Task: estimate the r2SCAN meta-GGA result for KAlSeS (space group P-1) (P-1 order with 71% unlike pairs).
Answer: total energy with respect to the C2-ordered phase -1.385 meV/atom

Q: What does MN15 give for Be₂Si₂P₃As (space group No. 1) (P1 ordered phase, 58% dissimilar pairs) (remark: doubtful: it includes the strain energy of another functional's geometry)?
A: The total energy with respect to the C2-ordered phase is 43.34 meV/atom.

Task: estimate the HSE12 result for Zn2Si2PSb2As (space group P1) (P1 order with 50% unlike pairs) (remark: doubtful: it includes the strain energy of another functional's geometry).
Answer: total energy with respect to the C2-ordered phase -2.486 meV/atom

Task: estimate the GGA-PBEsol result for Mg₂Ge₂P₃As (space group No. 6) (P1 ordered phase, 58% dissimilar pairs).
Answer: total energy with respect to the C2-ordered phase 76.16 meV/atom

Q: What does HSE06 hybrid DFT give for AlGaBAs₂P (space group No. 4)?
A: The total energy with respect to the C2-ordered phase is -0.452 meV/atom.

Task: estimate the vdW-DF-cx result for SnZnCu₂S₂Se₂ (space group No. 1) (P1 ordered phase, 50% dissimilar pairs) (remark: doubtful: it includes the strain energy of another functional's geometry).
Answer: total energy with respect to the C2-ordered phase 3.844 meV/atom

Q: What does WC give for Al₉Ag₂Cu₄ (space group No. 2) (remark: doubtful: it includes the strain energy of another functional's geometry)?
A: The total energy with respect to the C2-ordered phase is 0.133 meV/atom.

Q: What does HSE06 hybrid DFT give for Ag₂SrGeS₂Se₂ (space group No. 18)?
A: The total energy with respect to the C2-ordered phase is 0.299 meV/atom.

Q: What does Stillinger-Weber (force field) give for Zn2Cd2S2SeTe (space group Fmm2)?
A: The total energy with respect to the C2-ordered phase is 3.469 meV/atom.

Task: estimate the HSE06 hybrid DFT result for ScYN₂ (space group No. 166) (remark: doubtful: it includes the strain energy of another functional's geometry).
Answer: total energy with respect to the C2-ordered phase -7.832 meV/atom

Task: estimate the Stillinger-Weber (force field) result for Cd₂Zn₂HgSTe₄ (space group No. 1) (P1 ordered phase, 50% dissimilar pairs).
Answer: total energy with respect to the C2-ordered phase 6.346 meV/atom

Task: estimate the HSE06 hybrid DFT result for Ag₄AuPdLa₂ (space group No. 1) (P1 ordered phase, 67% dissimilar pairs) (remark: doubtful: it includes the strain energy of another functional's geometry).
Answer: total energy with respect to the C2-ordered phase 1.454 meV/atom

Q: What does HSE06 hybrid DFT give for Al₄Cu₂WNb (space group No. 21) (C222 ordering) (remark: doubtful: it includes the strain energy of another functional's geometry)?
A: The total energy with respect to the C2-ordered phase is -1.057 meV/atom.

Task: estimate the HSE06 hybrid DFT result for LuY₃S₄Te₂ (space group No. 2) (P1̄ ordered phase, 43% dissimilar pairs) (remark: doubtful: it includes the strain energy of another functional's geometry).
Answer: total energy with respect to the C2-ordered phase 0.430 meV/atom